Simulation summary

Task: estimate the PW6B95-D3(BJ)//ωB97X-D3(BJ) result for the abstraction Al(CH3CH(CH3)O)(CH3)2 + H → Al(CH3CH(CH2)O)(CH3)2 + H2 in the gas phase (remark: the same calculation in ωB97M-V missed its lab check on activation energies).
Answer: activation enthalpy at 298 K relative to the separated reactants on the doublet surface 23.4 kJ mol⁻¹

Q: What does PBE0-D3(BJ)//ωB97X-D3(BJ) give for the gas-phase conversion of Sn(CH3)3Cl to Sn(CH3)2Cl2 via protonolysis by HCl with release of CH4 (remark: the same calculation in ωB97M-V missed its lab check on activation energies)?
A: The Δ‡H at 298 K (singlet PES, referenced to separated reactants) is 66.6 kJ mol⁻¹.

Q: What does r²SCAN-D4//ωB97X-D3(BJ) give for the gas-phase addition RuOF4 + HF → Ru(OH)F5 (remark: not checked against measurements; spin-contaminated)?
A: The Δ‡H at 298 K (singlet PES, referenced to separated reactants) is 105.2 kJ mol⁻¹.

Q: What does PW6B95-D3(BJ)//ωB97X-D3(BJ) give for the gas-phase ligand exchange MoHCp(CO)3 + Al(CH3)3 → Mo(CH3)Cp(CO)3 + AlH(CH3)2 (remark: not checked against measurements)?
A: The Δ‡H at 298 K (singlet PES, referenced to separated reactants) is 154.1 kJ mol⁻¹.

Task: estimate the PW6B95-D3(BJ)//ωB97X-D3(BJ) result for the gas-phase conversion of Hf(CH3O)2(NH2)2 to Hf(CH3O)(NH2)3 via protonolysis by NH3 with release of CH3OH (remark: the same calculation in ωB97M-V missed its lab check on activation energies; the saddle lies below the separated products).
Answer: Δ‡H at 298 K (singlet PES, referenced to separated reactants) 26.7 kJ mol⁻¹

Q: What does PW6B95-D3(BJ)//ωB97X-D3(BJ) give for the gas-phase ligand-exchange reaction MoO(CH3)3Cl + Al(CH3)3 → MoO(CH3)4 + Al(CH3)2Cl (remark: not checked against measurements; the saddle lies below the separated products; a lower saddle may exist)?
A: The Δ‡H at 298 K (singlet PES, referenced to separated reactants) is -31.5 kJ mol⁻¹.

Q: What does PW6B95-D3(BJ)//ωB97X-D3(BJ) give for the gas-phase oxidative addition Ni(CO)3 + HF → NiHF(CO)3 (remark: the same calculation in ωB97M-V missed its lab check on activation energies)?
A: The Δ‡H at 298 K (singlet PES, referenced to separated reactants) is 162.4 kJ mol⁻¹.

Task: estimate the PW6B95-D3(BJ)//ωB97X-D3(BJ) result for the gas-phase protolysis W(OH)2Cl3 + H2O → W(OH)3Cl2 + HCl (remark: the same calculation in ωB97M-V missed its lab check on activation energies; the saddle lies below the separated products; strong spin-orbit coupling is left out).
Answer: activation enthalpy at 298 K relative to the separated reactants on the doublet surface 8.6 kJ mol⁻¹

Task: estimate the r²SCAN-D4//ωB97X-D3(BJ) result for the gas-phase abstraction reaction of VOCl3 with CH3 to give VOCl2 and CH3Cl (remark: the same calculation in ωB97M-V missed its lab check on activation energies; the saddle lies below the separated products).
Answer: activation enthalpy at 298 K relative to the separated reactants on the doublet surface 0.1 kJ mol⁻¹

Q: What does PBE0-D3(BJ)//ωB97X-D3(BJ) give for the gas-phase reaction MoCp2 + Si(OOH)(OSiH3)3 → MoH(OOSi(OSiH3)3)Cp2 (second reactant: a molecular model of a hydroperoxide; surface modeled: silica) (remark: not checked against measurements)?
A: The Δ‡H at 298 K (singlet PES, referenced to separated reactants) is 9.1 kJ mol⁻¹.

Q: What does PW6B95-D3(BJ)//ωB97X-D3(BJ) give for the gas-phase ligand-exchange reaction GeH3Cl + BH3 → GeH4 + BH2Cl (remark: not checked against measurements)?
A: The Δ‡H at 298 K (singlet PES, referenced to separated reactants) is 28.1 kJ mol⁻¹.

Q: What does ωB97M-V//ωB97X-D3(BJ) give for the gas-phase protolysis Pt(CH3O)(CH3)(cod) + CH3OH → Pt(CH3O)2(cod) + CH4 (cod: 1,5-cyclooctadiene) (remark: this method missed its lab check on activation energies)?
A: The Δ‡H at 298 K (singlet PES, referenced to separated reactants) is 159.9 kJ mol⁻¹.